First-principles data

compound & space group & case & theory & remark & result & measured \\
\hline
KSrP & #166 & - & HSE06 & - & computed lowest direct band-gap energy E_dir 1.425 eV & - \\
CaRhCl6 & R-3m & - & PBEsol & - & crystallographic density Dx 2.463 g/cm³; mean nearest-neighbour distance 2.364 Å; lattice parameter c 6.636 Å & - \\
CsRb₂InI₆ & #146 & - & PBEsol & - & electron effective mass 0.68 m_e & - \\
AuAg & #141 & - & r2SCAN+SOC & - & enthalpy of formation -0.07 eV per atom & Ag0.5Au0.5 (alloy, Fm-3m): formation enthalpy = -0.95 kcal/mol (solid solution) \\
HfMo3C4 & Cmmm & on the lattice of HfTa3C4 & r2SCAN & - & computed VBM–CBM gap 0.00 eV & - \\
antiperovskite Mn4N & Pm-3m & at 12 GPa & HSE03 & without LO-TO splitting & highest phonon wavenumber at q = 0 (without LO–TO splitting) 655 1/cm & - \\
Sc₂AlN₃ & #164 & - & r2SCAN0 & - & computed VBM–CBM gap 2.42 eV & - \\
TaGaSeCl₄ & #5 & -3% [100] uniaxial strain, lateral dimensions fixed & HSE06 & - & computed VBM–CBM gap 2.37 eV & - \\